Calculated properties

HSE06 with spin–orbit coupling gives electron carriers in Be1 Cd1 Se2 (space group Pna2₁) a thermopower at room temperature for a doping level of 1e+18 cm⁻³ of -282 μV/K, a thermopower at room temperature for a doping level of 1e+19 cm⁻³ of -113 μV/K and a thermopower at room temperature for a doping level of 1e+20 cm⁻³ of -30 μV/K.